DFT results

hexagonal ZnO (P63mc) with Y substituting for 6.25% of the Zn atoms (2.6×10²¹ cm⁻³), neutral dopants arranged periodically, fixed undoped r2SCAN cell, without spin-orbit interaction by LAK on r²SCAN geometries (remark: not checked against measurements) -> rigid-band EF − E_CBM of the pure host at equal electron concentration 1.737 eV, density of states at EF with the host bands unperturbed and EF shifted to give the same electron concentration 3.3e+21 per eV per cm³
Pca2_1 Hf₀.₅Zr₀.₅O₂ (101) slab in vacuum (6 cation layers), polar c axis, layer-by-layer Hf/Zr ordering, coverage of 3 H₂O on each face with 1 H⁺ relocated from the positive to the negative face, both per 37 Å² by r²SCAN+rVV10 (remark: not checked against measurements; sensitive to the arrangement of H) -> vacuum level offset ΔE_vac (positive polar face minus negative polar face) 1.25 eV, IE shift vs. bare film (from bulk Ev, avg. of both faces) -0.83 eV
cubic molybdenum (Mo) (Im3̄m), (701) face, unreconstructed (100) vicinal by r²SCAN+rVV10 on rescaled PBEsol geometries (remark: not checked against measurements) -> surface formation energy 3.82 J/m²; vs lab value: Mo (bcc, Im-3m): mean surface energy 2.2 J/m²
two-atom system of uncharged Sr and Xe in free space, zero of energy at infinitely separated atoms, lowest electronic state obtained by scalar-relativistic r²SCAN (remark: not checked against measurements) -> interatomic potential at 3.75 Å 0.126 eV, interatomic potential at 4 Å 0.077 eV, interatomic potential at 4.4 Å 0.031 eV
SiMe3(NMe2) adsorbed on chlorinated rutile TiO2(110), with 2.6 terminal Cl and 2.6 bridging Cl per nm², molecularly adsorbed at 0.87 per nm² by rev-vdW-DF2//r²SCAN+rVV10 (remark: not checked against measurements; the gap nearly closes, so it's sensitive to the cell and method; depends on the slab's thickness) -> electronic adsorption energy ΔE_ads, exothermic negative -0.77 eV
ZrO₂ + 6.25 at.% Gd (cation basis), orthorhombic Pbca, antipolar, with 1.56% of O sites empty to balance the dopant charge, film constrained in plane to the (001) net of the polar phase, biaxially strained by +1%, own lowest-energy orientation, alloy modeled by one Zr₃₀Gd₂O₆₃ SQS by DFT-LDA (remark: not checked against measurements) -> short lattice constant of the pseudocubic cell 4.974 angstrom, intermediate-length cell edge in the pseudocubic setting 5.093 angstrom, longest pseudocubic axis 5.268 angstrom
reaction Al(EtCp)Cl2* → AlCl2* + (EtCp)* on Al/Ni-terminated NiAl(110) by harmonic transition-state theory on rev-vdW-DF2 (remark: this method missed its lab check on barriers; the saddle has no imaginary mode on a rigid slab) -> base-10 logarithm of the forward reaction rate constant in s⁻¹ at 200 °C 9.0, base-10 logarithm of the forward reaction rate constant in s⁻¹ at 300 °C 9.6, base-10 logarithm of the forward reaction rate constant in s⁻¹ at 400 °C 10.0, log10 of the reverse rate constant in s⁻¹ at 300 °C, per site at unit coverages 9.7, log10 of the fraction of gas-phase collisions with the surface that lead to reaction at 300 °C 0.0
second transition state in the aqueous cleavage of the Ge-Ge bond of Ge(GeH3)(OH)2-GeH3 (a cluster model of germanium) by HCl, 3 further explicit waters, etchant at 1 mol/L, its parts already together, direct path with no adduct; at this point: 2 H transfers by ωB97M-V/SMD//B3LYP-D4 -> intrinsic atomic orbital partial charge on the central germanium atom 1.16 e, IAO partial charge of the leaving germanium atom -0.24 e
two-atom system of uncharged S and Xe in free space, zero of energy at infinitely separated atoms, lowest electronic state obtained by scalar-relativistic Hartree-Fock (remark: not checked against measurements) -> interatomic potential at 0.6 Å 939.9 eV, interatomic potential at 0.7 Å 570.2 eV, interatomic potential at 0.8 Å 363.8 eV, interatomic potential at 0.9 Å 245.4 eV, interatomic potential at 1 Å 169.8 eV, interatomic potential at 1.1 Å 118.2 eV
F⁻ production by DEA to gas-phase TiH₂F with TiH₂ as the neutral fragment by ωB97M-V//ωB97X-D3(BJ) (remark: not checked against measurements; an electronic state is unsure) -> thermochemical threshold Eth(0 K) 2.92 eV
reaction Mo(N(CH3)2)3* → Mo(N(CH3)2)2* + N(CH3)2* on Si-terminated tetragonal MoSi2(112) by rev-vdW-DF2 (remark: the surface itself rearranges; the barrier may be too low, as DFT didn't follow the whole path) -> dTS(Mo-N), breaking bond 3.88 angstrom, imaginary frequency of the transition state (magnitude, rigid slab) 44 cm⁻¹, net atomic Bader charges summed over the adsorbate in the transition state -1.70 e, zero-point energy contribution to the forward activation barrier -0.06 eV
aqueous Si-F hydrolysis on post-halogen-etch Si (Si(SiH₃)₃-F cluster) with H₃O⁺ as the acid, 1 M etchant, +3 explicit H2O, direct reaction, no adduct formed by PBE0-D3(BJ)/SMD//B3LYP-D4 (remark: this method missed its lab check; no saddle was found, so a constrained structure stands in for it; a structure keeps a stray imaginary mode; probably too high, as the hydronium must stay beside the bond) -> ΔG‡ relative to separated reactants (Si–O forming, Si–F breaking, 2 H transfers, 25 °C) 89.3 kJ/mol
3-layer stack of GaSe in AbbA CaaC AccA stacking, site letters run upward through the stack, cations lowercase and anions uppercase by r²SCAN+rVV10 (remark: not checked against measurements) -> VB maximum position w.r.t. the vacuum above the slab (at 0.11 of the Γ→K segment) -5.573 eV, proportion of the valence-band-edge state localised in layer 1 from the bottom 27 %, proportion of the valence-band-edge state localised in layer 2 from the bottom 50 %, proportion of the valence-band-edge state localised in layer 3 from the bottom 24 %, conduction band edge at Γ with respect to the vacuum level above the slab -3.740 eV, contribution of layer 1 from the bottom to the conduction band minimum 29 %
methylated amorphous SiO₂ with 2.8 × 10¹⁴ Si-CH₃/cm² and 1.4 × 10¹⁴ OH/cm² (SiOCH model), reaction O-H* + Si(nBu)(OH)3 → O-Si(nBu)(OH)2* + H2O (Si(nBu)(OH)3 = butyltrihydroxysilane), surface cell area 1.45 nm² by optB88-vdW//r²SCAN+rVV10 (remark: not checked against measurements; one patch of a glass that a learned potential made; the slab may have a lower form) -> reaction energy from the separated reactants to the adsorbed products -0.91 eV, overall energy change of reaction from isolated reactants to isolated products -0.62 eV, reaction energy from the separated reactants to the separated products, with the surface annealed -0.74 eV, by-product desorption energy 0.29 eV
the reaction Sc(CH3CH(CH2)CH3)Br2* → ScBr2* + CH3CH(CH2)CH3* on Al/Sc-terminated Al3Sc(111) by rev-vdW-DF2 -> dTS(Sc-C), breaking bond 2.91 angstrom, imaginary frequency of the transition state (magnitude, rigid slab) 59 cm⁻¹, net atomic Bader charges summed over the adsorbate in the transition state -0.67 e, zero-point energy contribution to the forward activation barrier -0.01 eV
3C-silicon carbide (F4̄3m), H_C, charge state 0, 1 unpaired spin, H displaced from the lattice site, defect density 1e20 cm⁻³ by PBEsol (partly with r²SCAN force constants) + T-matrix and Boltzmann transport (remark: the same calculation in r2SCAN missed its lab check; leaves out scattering by the defect's spin or reorientation; may not be converged in the phonon mesh; from a small supercell, whose images affect the defect strongly) -> phonon thermal conductivity at 300 K with the defect's mass mismatch but unchanged force constants 456 W/(m K), phonon thermal conductivity at 300 K with defect-induced force-constant changes but no mass difference 167 W/(m K)